Simulation summary

LDA run on VNi2 (Cmcm), on the lattice of NbNi2 finished: density of states within about 0.4 eV of the Fermi energy = 0.982 states/eV per atom
TM run on Ba3HfTi2P6 (C2/m) finished: density of states within about 0.4 eV of the Fermi energy = 0.279 states/eV per atom, E_mix (ref. BaTiP2 and BaHfP2, both R-3m) = 6.974 meV/atom
GGA-PBEsol run on AgPtCuAl (Pmmm) finished: density of states within about 0.4 eV of the Fermi energy = 0.355 states/eV per atom, highest zone-center phonon frequency of the computed cell = 273.4 1/cm
optB86b-vdW run on Sn2S3Te (C2/m) finished: density of states within about 0.4 eV of the Fermi energy = 0.142 states/eV per atom